tetragonal Co₂CdMgTe₄ [I4̄m2, No. 119]
functional: MACE-MPA-0 (machine-learned potential)
lowest zone-centre optic mode frequency (negative when imaginary): -32.56 cm-1

In6S2OSe6 [Imm2]
functional: SevenNet-0 (machine-learned potential)
lowest zone-centre optic mode frequency (negative when imaginary): 34.14 cm-1

monoclinic TaPb₂ScO₆ [P2₁/c, No. 14]
functional: PBEsol
lowest zone-centre optic mode frequency (negative when imaginary): -25.42 cm-1
orientationally averaged electronic relative permittivity εr,∞: 6.742
n_avg (long-wavelength limit, mean over directions): 2.596
lab value: TaPb2ScO6 (perovskite): refractive index = 2.471 (single crystal, at 633 nm, prism critical angle)

CO2-III [Cmce], at 2 GPa
functional: BEEF-vdW
lowest zone-centre optic mode frequency (negative when imaginary): 61.55 cm-1

monoclinic Ga₂PAs [Cm, No. 8], biaxial ε∥ = +2%, (010) plane
functional: r2SCAN
lowest zone-centre optic mode frequency (negative when imaginary): 71.81 cm-1

cubic Co₄IrZr [F4̄3m, No. 216]
functional: PBEsol
lowest zone-centre optic mode frequency (negative when imaginary): 122.2 cm-1

Pb3ZnSnS5 [R3m]
functional: MACE-MPA-0 (machine-learned potential)
lowest zone-centre optic mode frequency (negative when imaginary): -33.87 cm-1

tetragonal SnMg₂SiN₄ [I4̄, No. 82]
functional: PBEsol+D3
lowest zone-centre optic mode frequency (negative when imaginary): 220.4 cm-1

gray elemental selenium
functional: MACE-MPA-0+D3(BJ) (machine-learned potential)
lowest zone-centre optic mode frequency (negative when imaginary): 84.08 cm-1

rhombohedral Ti₃HfC₃Si [R3m, No. 160]
functional: MACE-MPA-0 (machine-learned potential)
lowest zone-centre optic mode frequency (negative when imaginary): 114.9 cm-1

orthorhombic InNb₃C [Cmcm, No. 63]
functional: PET-OMat-S (machine-learned potential)
lowest zone-centre optic mode frequency (negative when imaginary): 90.79 cm-1

cubic Ga₆Cd₄O₁₂S [I4̄3m, No. 217]
functional: SevenNet-l3i5+D3(BJ) (machine-learned potential)
lowest zone-centre optic mode frequency (negative when imaginary): 63.39 cm-1

tetragonal SnCuNi₂ [P4/mmm, No. 123]
functional: PET-OMat-S (machine-learned potential)
lowest zone-centre optic mode frequency (negative when imaginary): 128.3 cm-1

MnCo2Ga3 [P4/mmm]
functional: PET-OMat-S (machine-learned potential)
lowest zone-centre optic mode frequency (negative when imaginary): 101.7 cm-1

AuCu2Li [I-4m2]
functional: PBEsol
lowest zone-centre optic mode frequency (negative when imaginary): 108.4 cm-1

rhombohedral Hg₃MgSeTe₃ [R3m, No. 160]
functional: PET-MAD-S 1.6+D3(BJ) (machine-learned potential)
lowest zone-centre optic mode frequency (negative when imaginary): 16.05 cm-1